First-principles data

Calculations on the Sr-La-Pd compound Sr2LaPd (Cmcm, orthorhombic) with r2SCAN yield a magnetic moment of 0.15 μB per atom.

With r2SCAN, we obtain for barium iridium oxide (Ba3IrO6) (C2/m, monoclinic) (remark: elastically unstable) a density of 6.91 g/cm³.